2H-aluminum nitride, nearest-neighbor Li$_\text{Al}$–Li$_\text{Al}$ pair, charge -1, spin 1/2, about C1 symmetry, nucleus: N with 4 Al at 1.88 to 1.90 Å, 3.48 Å from the atom with the most spin / PBEsol on HSE06 geometries (remark: the ground state is unsure) / isotropic ¹⁴N hyperfine coupling a: 4.79 MHz / axial ¹⁴N hyperfine coupling b (A∥ = a + 2b): 1.54 MHz / quadrupole coupling eQVzz/h of ¹⁴N: 0.15 MHz / net spin on the atom (in its Voronoi cell): 0.029 electrons